Task: estimate the rev-vdW-DF2 result for atomic F adsorbed on bare C54-TiSi2(001) (coverage 0.64 per nm²) (remark: the thin slab distorts; the surface is metastable, as it has a lower form).
Answer: shortest F_ads–Ti_surf bond distance 1.81 Å